## CoPtRuO6 (P-31c)
r²SCAN+U results
field gradient Vzz (Co): 10.0 ×10²¹ V/m²
field gradient's asymmetry (Co): 0.00
quadrupole coupling size (Co): 102 MHz
highest NQR line (Co): 21.8 MHz
field gradient Vzz (Ru): 3.92 ×10²¹ V/m²
field gradient's asymmetry (Ru): 0.00

## C5H8N2O (P-1)
r²SCAN+rVV10 results
mean Bader basin volume (C): 8.0 Å³
mean Bader basin volume (H): 5.2 Å³
mean Bader basin volume (O): 16.2 Å³
mean Bader basin volume (N): 19.4 Å³

## Sr3Sc2IrO9 (P-3m1)
r²SCAN results
magnetic moment: 0.00 μB per atom

## Ni3InSnS2 (R-3m)
r²SCAN results
elastic constant (C11): 132 GPa
elastic constant (C12): 59.2 GPa
elastic constant (C13): 57.1 GPa
elastic constant (C33): 173 GPa
elastic constant (C44): 48.1 GPa
elastic constant (C14): -9.5 GPa